Computed values

LAK with a full core hole on r2SCAN geometries predicts that an O atom (of a hydroxyl; neighbours Ga at 2.00 Å (which has 5 O), In at 2.28 Å (5 O); H at 0.982 Å; 0.98 Å from the defect) at interstitial H (charge +1; as a hydroxyl; nearest metals Ga at 2.4 Å, In at 2.6 Å, Ga at 2.8 Å, Ga at 2.9 Å and Zn at 3.0 Å) in InGaZnO₄ in the amorphous state (spectrum broadened by 1 eV, photon energies calibrated using the experimental ZnO peak) (remark: not checked against measurements; a learned potential made the glass; includes a lasting rearrangement of the glass) has a peak cross-section of the O K-edge absorption (1st of 2 peaks) of 0.80 Mb and a peak cross-section of the O K-edge absorption (2nd of 2 peaks) of 1.24 Mb.